Calculated properties

Q: What does optB88-vdW give for titania (P6222) ((10-10) biaxial strain, ε = +2%)?
A: The total energy per atom referenced to zero strain is 4.046 meV/atom and the average in-plane stress (tensile positive) is 1.683 GPa.

Q: What does LDA give for Sb4S3Te3 (C2/m) (+2.4% uniaxial strain along [001])?
A: The total energy per atom referenced to zero strain is 2.828 meV/atom and the σ (uniaxial, tension positive) is 1.352 GPa.

Task: estimate the PBE result for a 2D slab of ordered GeTe0.75S0.25 (in-plane strain: +1.6%, biaxial).
Answer: total energy per atom referenced to zero strain 2.930 meV/atom and mean normal membrane stress (tension positive) 0.711 N/m

Task: estimate the PBE result for copper silver sulfide (Cmcm) ((010) biaxial strain, ε = -1.2%).
Answer: total energy per atom referenced to zero strain 1.391 meV/atom and average in-plane stress (tensile positive) -0.873 GPa

Task: estimate the PET-OMat-S (machine-learned potential) result for NiOs3Sb3As5 (Pm) ((001) biaxial strain, ε = -3%).
Answer: total energy per atom referenced to zero strain 30.05 meV/atom and average in-plane stress (tensile positive) -8.953 GPa

Task: estimate the r2SCAN result for MoWO5 (Amm2) ((001) biaxial strain, ε = +3.6%) (remark: doubtful).
Answer: total energy per atom referenced to zero strain 52.12 meV/atom

Q: What does rigid-ion Morse (force field) give for ordered Si0.5Ge0.5O2 (I41md) (uniaxial strain ε = +2% along [001])?
A: The total energy per atom referenced to zero strain is 4.638 meV/atom and the σ (uniaxial, tension positive) is 8.092 GPa.

Q: What does GFN1-xTB (tight binding) give for a 2D slab of MoZrSe4 (in-plane uniaxial ε = +0.5%, ⊥ shortest lattice translation)?
A: The total energy per atom referenced to zero strain is 0.082 meV/atom and the uniaxial stress (tension positive) is 0.246 N/m.

Task: estimate the PBEsol result for a sheet of HfNbSe4 (-0.5% uniaxial strain in its plane, at right angles to a shortest lattice vector).
Answer: total energy per atom referenced to zero strain 0.250 meV/atom and uniaxial stress (tension positive) -0.333 N/m

Q: What does PBE give for InGa3Al2N6 (Cm) (+2.25% shear strain between [100] and [010])?
A: The total energy per atom referenced to zero strain is 1.808 meV/atom and the shearing stress is 2.147 GPa.

Q: What does GFN1-xTB (tight binding) give for germanium carbide (P3m1) ((0001) biaxial strain, ε = -4.5%)?
A: The total energy per atom referenced to zero strain is 66.25 meV/atom and the average in-plane stress (tensile positive) is -20.41 GPa.

Task: estimate the LDA result for ordered Sc0.5In0.5N (P4/mmm) (uniaxial strain ε = -0.5% along [001]).
Answer: total energy per atom referenced to zero strain 0.295 meV/atom and σ (uniaxial, tension positive) -1.372 GPa

Task: estimate the PET-OMAD-S (machine-learned potential) result for Al2LuLaO6 (I-42m) (uniaxial strain ε = +1.2% along [001]).
Answer: total energy per atom referenced to zero strain 1.138 meV/atom and σ (uniaxial, tension positive) 2.967 GPa

Task: estimate the PET-OMat-S (machine-learned potential) result for Co3Cu (P-3m1) (+0.75% biaxial strain in the (11-20) plane).
Answer: total energy per atom referenced to zero strain 1.169 meV/atom and average in-plane stress (tensile positive) 2.260 GPa

Task: estimate the PET-OMAD-S+D3(BJ) (machine-learned potential) result for SbSBr (Pnma) (-1% biaxial strain in the (010) plane).
Answer: total energy per atom referenced to zero strain 0.800 meV/atom and average in-plane stress (tensile positive) -0.545 GPa

Q: What does SevenNet-l3i5 (machine-learned potential) give for IrPtSi2 (Pmn21) (+4.5% shear strain between [010] and [100])?
A: The total energy per atom referenced to zero strain is 1.221 meV/atom and the shearing stress is 0.874 GPa.